PET-OMAD-S (machine-learned potential) gives zinc-blende lead monosulfide an energy relative to the rocksalt structure of 236.1 meV/atom.
SCAN gives wurtzite zinc monoxide (remark: doubtful: it includes the strain energy of another functional's geometry) an energy relative to the rocksalt structure of -122.3 meV/atom.
DFT (PBE) gives wurtzite MgSe (space group P63mc) an energy relative to the rocksalt structure of -20.48 meV/atom.
MACE-MPA-0 (machine-learned potential) gives B1 silver monochloride (relaxed from P21/m) an energy relative to the rocksalt structure of 0.00 meV/atom.
DFT (PBEsol) gives LiI (space group P63/mmc) an energy relative to the rocksalt structure of -0.86 meV/atom.